Computed values

- ordered Cs$_{0.5}$Li$_{0.5}$CuBr$_2$ in I222: vdW-DF3-opt1 hole mass (harmonic mean over directions) 1.335 m_e
- Be2CuGaS4 in I-42m: DFT-r2SCAN hole mass (harmonic mean over directions) 0.655 m_e
- HfHgS$_2$ in P3m1: DFT-r2SCAN hole mass (harmonic mean over directions) 0.740 m_e
- TiSiO$_4$ in I$\bar{4}$m2: AM05 (remark: doubtful) hole mass (harmonic mean over directions) 4.342 m_e
- ScAuTe$_2$ in R$\bar{3}$m: DFT-r2SCAN hole mass (harmonic mean over directions) 0.256 m_e
- CsIBr$_2$ in R$\bar{3}$m: PBEsol+D4 hole mass (harmonic mean over directions) 1.142 m_e, shear modulus (Hill average) 6.72 GPa, Young's modulus (Hill average) 17.20 GPa, elastic constant C11 24.01 GPa, elastic constant C12 9.27 GPa
- ordered KRbS$_{0.5}$Se$_{0.5}$ in P4mm: DFT (LDA) (remark: doubtful) hole mass (harmonic mean over directions) 1.599 m_e
- MgAu$_2$Se$_4$ in I4$_1$/a: DFT-PBEsol (remark: doubtful: the gap is so narrow that the bands may be inverted) hole mass (harmonic mean over directions) 0.741 m_e
- Cu$_2$GaBSe$_4$ in I$\bar{4}$: r2SCAN+SOC hole mass (harmonic mean over directions) 0.359 m_e
- TiLi₂I₆ in R-3, no. 148: rVV10 hole mass (harmonic mean over directions) 0.474 m_e, shear modulus (Hill average) 10.06 GPa, Young's modulus (Hill average) 25.52 GPa, elastic constant C11 37.93 GPa, elastic constant C12 12.98 GPa
- BaSrPtO$_3$ in C2/m: vdW-DF2 hole mass (harmonic mean over directions) 2.021 m_e
- YAgTe$_2$ in P2$_1$2$_1$2$_1$: vdW-DF2 hole mass (harmonic mean over directions) 0.485 m_e
- Al$_3$NP$_2$ in P6$_3$mc: DFT-r2SCAN hole mass (harmonic mean over directions) 0.454 m_e
- Zn2SnSiAs4 in I-42m: DFT-r2SCAN hole mass (harmonic mean over directions) 0.107 m_e
- Mg4ZnO5 in R-3m: DFT-r2SCAN hole mass (harmonic mean over directions) 1.246 m_e
- AlNbO4 in Cmmm: TM hole mass (harmonic mean over directions) 1.644 m_e
- LaIn2AuO6 in P-1: DFT-PBEsol (remark: doubtful) hole mass (harmonic mean over directions) 1.954 m_e
- ordered Mg$_{0.6}$Zn$_{0.4}$Se$_{0.2}$Te$_{0.8}$ in R3m: DFT-PBEsol hole mass (harmonic mean over directions) 0.331 m_e
- Mg2HgCd3S3Te3 in P31m: DFT-HSE06 hole mass (harmonic mean over directions) 0.372 m_e, energy of mixing from MgCdSTe and HgCdSTe in the P3m1 structure -0.349 meV/atom
- InGaAl4Sb6 in P3m1: HLE17 hole mass (harmonic mean over directions) 0.158 m_e
- K₂RbP in Fm-3m, no. 225: TASK (remark: doubtful) hole mass (harmonic mean over directions) 1.611 m_e
- Li2Be2PSb in P4mm: DFT-r2SCAN hole mass (harmonic mean over directions) 0.282 m_e
- ordered MgSiP$_{1.5}$As$_{0.5}$ in C2: DFT-r2SCAN hole mass (harmonic mean over directions) 0.343 m_e
- ordered Ga$_{0.75}$Al$_{0.25}$Sb$_{0.75}$As$_{0.25}$ in Cm: AM05 (remark: doubtful: the gap is so narrow that the bands may be inverted) hole mass (harmonic mean over directions) 0.062 m_e
- K2PdH6 in Fm-3m: M11-L (remark: doubtful) hole mass (harmonic mean over directions) 2.198 m_e
- SrLa$_2$SnO$_6$ in R3: DFT-PBEsol (remark: doubtful) hole mass (harmonic mean over directions) 1.671 m_e
- ordered KSrAs$_{0.5}$P$_{0.5}$ in P$\bar{4}$m2: DFT-r2SCAN (remark: doubtful) hole mass (harmonic mean over directions) 1.390 m_e
- B$_7$NP$_6$ in R3: GFN1-xTB (tight binding) hole mass (harmonic mean over directions) 0.332 m_e, shear modulus (Hill average) 151.0 GPa, Young's modulus (Hill average) 355.1 GPa, elastic constant C11 396.2 GPa, elastic constant C12 82.06 GPa
- AlFeB$_2$O$_6$ in R$\bar{3}$: HISS (remark: not the ground state) hole mass (harmonic mean over directions) 1.115 m_e, shear modulus (Hill average) 132.9 GPa, Young's modulus (Hill average) 333.3 GPa, elastic constant C11 498.8 GPa, elastic constant C12 162.3 GPa, elastic constant C13 115.1 GPa
- ordered Cd$_{0.25}$Hg$_{0.5}$Zn$_{0.25}$Te$_{0.5}$S$_{0.5}$ in Cm: DFT-r2SCAN (remark: doubtful: the gap is so narrow that the bands may be inverted) hole mass (harmonic mean over directions) 0.095 m_e
- anti-K2NiF4-type Sr$_4$Sb$_2$O: DFT-r2SCAN hole mass (harmonic mean over directions) 0.316 m_e, shear modulus (Hill average) 30.85 GPa, Young's modulus (Hill average) 75.35 GPa, elastic constant C11 94.69 GPa, elastic constant C12 21.07 GPa
- CdB2SiO6 in R-3: TASK hole mass (harmonic mean over directions) 1.620 m_e